Calculated properties

| Compound | Symmetry | System | Theory | Remark | E_form [eV] |
|---|---|---|---|---|---|
| Ge3Si3N8 | #166 | neutral Vac_N defect (next to 3 Ge and 1 Si), 28 atoms per supercell, pure elements as reference | LDA | doubtful: it includes the strain energy of another functional's geometry | 4.09 |
| lithium copper oxide LiCuO | #12 | neutral Vac_O defect (next to 3 Cu and 1 Li), 24 atoms per supercell, pure elements as reference | SevenNet-l3i5 (machine-learned potential) | - | 3.27 |
| tantalum titanium silicide TaTi3Si4 | #47 | neutral Ta_Ti defect (site 2 of 3), 32 atoms per supercell, pure elements as reference | PET-MAD-S 1.6 (machine-learned potential) | - | 0.72 |
| titanium nickel germanide TiNiGe | #62 | neutral H_i defect, 24 atoms per supercell, pure elements as reference | SCAN | doubtful: it includes the strain energy of another functional's geometry | 0.23 |
| Pt5Rh3 | I4/mmm | neutral Rh vacancy (next to 10 Pt and 2 Rh), 32-atom cell, Pt-rich | PBEsol | - | 1.04 |
| Ti2CN | #166 | neutral Vac_N defect, 32 atoms per supercell, pure elements as reference | rev-vdW-DF2 | doubtful: it includes the strain energy of another functional's geometry | 3.02 |
| rubidium tin oxide Rb2Sn2O3 | #166 | neutral Vac_O defect, 28 atoms per supercell, pure elements as reference | PBEsol | doubtful: it includes the strain energy of another functional's geometry | 4.18 |
| Cu2ZnSnS4 | I-4 | neutral Sn vacancy, 32-atom cell, from the pure elements | optB88-vdW | doubtful: it includes the strain energy of another functional's geometry | 2.87 |